When one CO molecule in porous OSG (SiCOH) network of composition Si27C18O45H54 with three Si atoms for every two methyl groups (at the top of the barrier in one periodic cell's bottleneck, closest contact 2.77 Å between C of the gas and H of the glass, opening centred 2.83 Å from the nearest atom of the undisturbed structure) is calculated with r²SCAN+rVV10 (remark: the glass is a bond-switching model; the top is approximate, as no saddle converged), the net molecular charge (Bader) is 0.00 e, the molecular bond length d is 1.136 angstrom, the greatest distance moved by any atom of the glass is 0.13 angstrom and the glass strain energy is 0.00 eV.
We ran ωB97M-V//ωB97X-D3(BJ) on the gas-phase dissociation Ge(OH)(OiPr)⁻ → Ge(OH)⁻ + OiPr (remark: not checked against measurements) and found that its D(0 K) is 3.63 eV.
We ran PBE0-D3(BJ)//ωB97X-D3(BJ) on the gas-phase dissociation SnH(OMe)2 → SnH(OMe) + OCH3 (remark: not checked against measurements) and found that its energy required to break the bond at T = 0 K is 1.68 eV.
When Al substituting for one Cu atom at a depth of 1.8 Å in Cu(100) is calculated with rev-vdW-DF2 (remark: this method missed its lab check on pure metals), the reaction energy ΔE for host + Al(s) → Al-substituted host + Cu(s) is -0.65 eV and the E_segr from a like site at 5.4 Å depth to this site (negative if exothermic) is 0.07 eV.
We ran PBEsol on HSE06 geometries on Ge on Si's site next to a vacancy of Si in diamond cubic Si (Fd-3m) (charge -1, spin 3/2, about C3v symmetry, nucleus: Si with 3 Si at 2.35 to 2.37 Å and 1 Ge at 2.44 Å, 4.37 Å from the atom with the most spin, mean of 3 alike) (remark: the ground state is unsure; the isotropic part lacks core polarization) and found that its Si-29 contact hyperfine constant is -10.2 MHz and its anisotropic ²⁹Si hyperfine constant b (A∥ = a + 2b) is -2.27 MHz.
When Er on C's site in 4H-SiC (P63mc) (on the 2a site with 4 Si neighbours at a mean 1.89 Å) is calculated with DD-RSH-CAM (remark: a further charge may be stable; a charge may not be stable; this method missed its lab check), the highest stable charge state is 5 e.
When the aqueous conversion of [Ge(C2O4)2(H2O)2] (octahedral, singlet, ligand bound by 4 carboxyl O) to [Ge(C2HO4)(C2O4)(OH)(H2O)2] (octahedral, singlet, ligand bound by 3 carboxyl O, protonated at carboxyl O) (balanced by liquid water; ligand, in any protonation state: oxalate) is calculated with ωB97M-V/SMD//B3LYP-D4 with no outer waters (remark: not checked against measurements), the ΔG°(25 °C) is 21.1 kJ mol⁻¹.
When a C atom (in a molecule with no bond to the surface; bonded to H, N and C; one of 2 alike) of intact adsorbed pyridine on amorphous SiO2 with 4.1 OH per nm² (coverage 0.69 per nm²) is calculated with HSE06 ΔSCF on r²SCAN+rVV10 geometries (remark: not checked against measurements; one small patch, and a learned potential made the glass; the surface is metastable, as it has a lower form), the core-level C 1s binding-energy shift (relative to C bonded to H, N and C in gaseous pyridine) is -0.03 eV.
We ran ωB97M-V/SMD//B3LYP-D4 on the aqueous oxidation of the Si-Si bond of SiF2-Si on an edge of a ten-atom cage cut from silicon and capped with H, as on a (100) face (a cluster model of silicon) by peracetic acid (reactants plus 3 explicit H2O, etchant conc. 1 M, multistep oxidative route) (remark: this method missed its lab check; the change with temperature is unreliable) and found that its activation free energy at 80 °C (largest rise from the reactants or any earlier minimum) is 61.6 kJ mol⁻¹ and its log10 of the Eyring rate constant per bond (s⁻¹) at 80 °C and 1 M etchant is 3.8.
When antipolar Pbca-Hf0.5Zr0.5O2 with 6.25% of the host cations replaced by gadolinium and 1.56% of the oxygen sites left vacant to compensate (0 GPa, Hf15Zr15Gd2O63 quasirandom supercell, single configuration) is calculated with r²SCAN+rVV10, the mean Bader net atomic charge on gadolinium is 2.19 e, the mean Bader net atomic charge on hafnium is 2.73 e, the mean Bader net atomic charge on zirconium is 2.69 e and the mean Bader net atomic charge on oxygen is -1.36 e.
We ran rev-vdW-DF2 on loss of one H atom from adsorbed CHC to the surface, forming C2* and H*, on Al-terminated CuAl2(001) (θ phase) (remark: the surface itself rearranges) and found that its TS C···H distance (bond cleavage) is 1.76 angstrom, its abs(ν_imag) at the TS, rigid slab is 630 1/cm, its total net Bader charge of the adsorbed species in the TS geometry is -2.39 e and its ΔZPE‡ (forward) is -0.13 eV.
We ran scalar-relativistic r²SCAN on the isolated neutral Kr–Te diatomic system (spin-polarized (unrestricted), lowest state found) and found that its ⟨S²⟩ value at R = 0.3 Å is 6.03, its ⟨S²⟩ value at R = 0.35 Å is 6.02, its ⟨S²⟩ value at R = 0.4 Å is 2.00, its ⟨S²⟩ value at R = 0.45 Å is 6.01, its ⟨S²⟩ value at R = 0.5 Å is 6.01 and its ⟨S²⟩ value at R = 0.6 Å is 6.01.
We ran r²SCAN+rVV10 on a gain peak (mostly the wag of NH2 bonded to N and Ru) in the infrared difference spectrum (after less before, reacting groups only, field normal to the surface, 20 cm-1 line width) of the step N2H4 → NHNH2* + H* (N2H4 dissociates at a bond to H) on Ru(0001) (clean) (A_cell = 1.0 nm²) (remark: not checked against measurements; the product may have lower forms) and found that its increase in I_IR per cell, reported as one line of the same peak amplitude is 22 km/mol.
When aqueous [Sc(NH3)(OH)(H2O)4]²⁺ (octahedral, singlet) is calculated with B3LYP-D4/C-PCM with no outer waters, the highest harmonic vibrational frequency is 3888 1/cm.
We ran r²SCAN on N_O in anatase (TiO2) (q = -1) (remark: such values missed their lab check) and found that its mean initial-state O 1s binding energy shift of 2 atoms at 2.5 Å from the defect centre, relative to the pristine crystal is -0.12 eV, its mean initial-state O 1s binding energy shift of 4 atoms at 2.8 Å from the defect centre, relative to the pristine crystal is -0.08 eV, its mean initial-state O 1s binding energy shift of 4 atoms at 3.1 Å from the defect centre, relative to the pristine crystal is -0.11 eV, its mean initial-state O 1s binding energy shift of 2 atoms at 3.7 Å from the defect centre, relative to the pristine crystal is -0.05 eV, its mean initial-state O 1s binding energy shift of 2 atoms at 3.8 Å from the defect centre, relative to the pristine crystal is -0.19 eV and its O 1s binding energy shift relative to defect-free bulk in the initial-state approximation (single atom 4.0 Å from the defect centre) is -0.19 eV.
When an In atom (with a share of the trapped electrons; neighbours O at 2.10, 2.12, 2.32 and 2.40 Å; nearest metal In at 2.77 Å; 2.47 Å from the defect) at interstitial H (charge -1; as a hydroxyl; nearest metals In at 2.5 Å, In at 2.7 Å, Ga at 2.8 Å, In at 2.8 Å and In at 2.9 Å) in amorphous In-Ga-Zn-O (In:Ga:Zn = 2:2:1) is calculated with r²SCAN (remark: a learned potential made the glass; metals trap two of the electrons, and in HSE06 such forms are almost never as stable as charge +1), the s-electron gain inside the atomic sphere vs. the same atom with no defect is 0.12.
When Mo(CO)6 adsorbed on a full inhibitor layer of 1,3-dimethylimidazol-2-ylidene (bound by IMe → C5H7N2* + ½ H2; 2.6 per nm²) on bare Mo(110) slab (slab cell with a surface area of 1.54 nm²) is calculated with r²SCAN+rVV10 (remark: the adsorbed precursor has a lower state, perhaps behind a barrier), the shortest distance from the molecule's O to an inhibitor's H is 2.51 angstrom, the height of the precursor's Mo relative to the undisturbed layer's topmost non-H atom is 2.1 angstrom and the net Bader charge of the adsorbed molecule is -0.19 e.
When one H2O molecule on free-standing graphene with a divacancy whose 4 rim atoms are replaced by O (at the transition state for permeation) is calculated with r²SCAN+rVV10, the highest harmonic wavenumber of the guest with the sheet frozen is 3949 1/cm, the 2nd highest harmonic normal-mode frequency of the guest with all host atoms fixed is 3848 1/cm, the 3rd highest harmonic wavenumber of the guest with the sheet frozen is 1642 1/cm, the harmonic vibrational wavenumber ν̃ of the guest, 4th highest mode, host atoms frozen is 709 1/cm, the harmonic vibrational wavenumber ν̃ of the guest, 5th highest mode, host atoms frozen is 631 1/cm and the harmonic vibrational wavenumber ν̃ of the guest, 6th highest mode, host atoms frozen is 485 1/cm.
When gaseous Bi(NMe2) (name: (dimethylamido)bismuth) is calculated with ωB97M-V//ωB97X-D3(BJ) (remark: not checked against measurements; a ground state's spin is unsure; spin-contaminated), the vertical ionization potential is 7.00 eV.
We ran ωB97M-V//ωB97X-D3(BJ) on the gas-phase dissociation TiCl2(OH)⁻ → TiCl(OH)⁻ + Cl (remark: not checked against measurements; a structure keeps a stray imaginary mode) and found that its D(0 K) is 5.18 eV.
When SrTiO3 with the perovskite structure ((111) film at +1% biaxial strain, space group Cc, pseudocubic axes a ≤ b ≤ c) is calculated with r²SCAN+rVV10 (remark: not checked against measurements; functionals disagree on how polar it is; the cell is polar, so this may be a frozen ferroelectric's response; omits the quantum motion that keeps real SrTiO3 non-polar), the ionic polarisation using formal charges is 14.6 μC/cm2.
We ran PBE0-D3(BJ) on the gas-phase reaction HfF4(NMe3) → HfF4 + NMe3 (remark: not checked against measurements) and found that its enthalpy of bond dissociation at 298 K is 107.1 kJ mol⁻¹ and its ΔrS(298 K, 1 bar) is 162 J/(mol K).
When SiBr2 adsorbed on the Si-terminated (112) surface of tetragonal MoSi2 is calculated with optB88-vdW//rev-vdW-DF2 (remark: the same calculation in rev-vdW-DF2 missed its lab check), the binding energy to the surface (negative if bound) is -2.19 eV and the energy of formation from HBr(g), SiH4(g) and H2(g) is -2.46 eV.
We ran PBE0-D3(BJ) on r²SCAN+rVV10 geometries on one Ar atom in fluorine-doped silicate glass (SiOF) with 7 at% F (Si36F8O68 supercell) (remark: not checked against measurements; the glass is a bond-switching model) and found that its overall permeation barrier along the optimal minimum-energy path (MEP) through the glass, referenced to the isolated gas species (5-cell median) is 0.76 eV and its median percolation barrier for diffusion through 5 glass cells, each measured from its deepest site is 0.97 eV.